Simulation summary

With HSEsol, we obtain for the (110) facet of BaAs2Te2Se6 (space group P-1) (13.0 Å film) a theoretical Eg^dir of 1.611 eV.
Calculations on the Pb_Ag defect in AgCu2MnSe4 (space group I-42m) (1 in 4) with r²SCAN yield a density of states within about 0.4 eV of the Fermi energy of 0.499 states/eV per atom, a spin polarization ratio near the Fermi energy of 43.21 %, a cell spin magnetic moment of 9.926 μB and a largest single-site spin moment (m_max) of 3.604 μB.
Calculations on a (010) film of La2AgSi (about 9 Å thick (on the ordered crystal's own axes), with Au for the outermost Ag) with r²SCAN yield a density of states within about 0.2 eV of the Fermi energy of 1.008 states/eV per atom.
Calculations on Na3CrSiCO7 (space group P2_1/m) with PBEsol yield an E_form of -2.1 eV atom⁻¹.
With PET-OMat-S (machine-learned potential), we obtain for Ta4V3C7 (space group R-3m) a VRH shear modulus G of 184.2 GPa, a VRH-averaged elastic modulus E of 457.2 GPa, a stiffness matrix element C11 of 532.9 GPa, a stiffness matrix element C12 of 173.3 GPa, a stiffness matrix element C13 of 183.7 GPa and a stiffness matrix element C33 of 499.7 GPa.
Calculations on the Pt_Ni defect in Fe2NiB2 (space group P4/mbm) (1 in 8) with PBEsol yield a density of states within about 0.4 eV of the Fermi energy of 0.794 states/eV per atom, a spin polarization ratio near the Fermi energy of -17.61 %, a cell spin magnetic moment of 25.64 μB and a largest single-site spin moment (m_max) of 1.549 μB.
With HSE06, we obtain for the (100) surface of Fr2MoOCl5 (space group I4mm) (10.9 Å film) a total magnetic moment per atom of 0.1 μB/atom.
With r2SCAN+D3(BJ)-ATM, we obtain for vanadium on the gallium site in Ga2Te5 (space group I4/m) (1 in 8) a cell spin magnetic moment of 2 μB and a largest single-site spin moment (m_max) of 2.096 μB.